First-principles data

According to ωB97M-V//ωB97X-D3(BJ), the gas-phase DEA reaction GeH(OH) + e⁻ → Ge(OH)⁻ + H (remark: not checked against measurements) has a thermodynamic energy threshold E$_{thr}$ at 0 K of 2.31 eV.
According to PBE0-D3(BJ)//ωB97X-D3(BJ), the gas-phase dissociative ionization e⁻ + Y(MeCp)3 → Y(MeCp)2 + MeCp⁺ + 2 e⁻ (remark: not checked against measurements; a ground state's spin is unsure) has a thermodynamic energy threshold E$_{thr}$ at 0 K of 11.78 eV.
According to r²SCAN-D4//ωB97X-D3(BJ), the gas-phase dissociative ionization e⁻ + LaCl2(NMe2) → LaCl(NMe2) + Cl⁺ + 2 e⁻ (remark: not checked against measurements) has a thermodynamic energy threshold E$_{thr}$ at 0 K of 18.35 eV.
At the r²SCAN-D4//ωB97X-D3(BJ) level, dissociative ionization of gaseous Si(SiH$_3$)$_2$ to Si(SiH$_3$)⁺ + SiH$_3$ + 2e⁻ by electron impact (remark: not checked against measurements) shows a thermodynamic energy threshold E$_{thr}$ at 0 K of 10.42 eV.
At the r²SCAN-D4//ωB97X-D3(BJ) level, the gas-phase dissociative electron attachment e⁻ + SiCl2(NEtMe) → SiCl(NEtMe) + Cl⁻ (remark: not checked against measurements) shows a thermodynamic energy threshold E$_{thr}$ at 0 K of -0.60 eV.
At the r²SCAN-D4//ωB97X-D3(BJ) level, the gas-phase electron-impact dissociative ionization e + GeH(OH)$_3$ → Ge(OH)$_3$⁺ + H + 2e (remark: not checked against measurements) shows a thermodynamic energy threshold E$_{thr}$ at 0 K of 11.13 eV.
At the PBE0-D3(BJ)//ωB97X-D3(BJ) level, the gas-phase dissociative ionization e⁻ + Sc(OMe)3 → Sc(OMe)2 + OCH3⁺ (rearranged) + 2 e⁻ (remark: not checked against measurements) shows a thermodynamic energy threshold E$_{thr}$ at 0 K of 12.02 eV.
According to CCSD(T)//ωB97X-D3(BJ), the gas-phase ion-pair formation e⁻ + RuMeF → RuMe⁺ + F⁻ + e⁻ (remark: not checked against measurements; a ground state's spin is unsure) has a thermodynamic energy threshold E$_{thr}$ at 0 K of 8.76 eV.